Task: estimate the r2SCANh result for IrGa14Bi8TlO36 in P2, monoclinic.
Answer: calculated band gap including spin-orbit coupling 1.89 eV, crystal density 7.55 g/cm³ and formation energy with respect to competing phases 27 meV/atom

Q: What does r2SCAN+rVV10 give for TlIn5GaO9F3 in P1?
A: The crystal density is 7.41 g/cm³, the formation energy with respect to competing phases is 30 meV/atom and the E_coh per atom is 4.45 eV/atom.

Task: estimate the DFT (r2SCAN) result for GaMoScGe3 in C2, monoclinic.
Answer: G 84 GPa and Young's modulus E 206 GPa

Q: What does r2SCAN+U give for YFeGe2O7 in C2/m?
A: The crystal density is 4.90 g/cm³ and the formation energy with respect to competing phases is 24 meV/atom.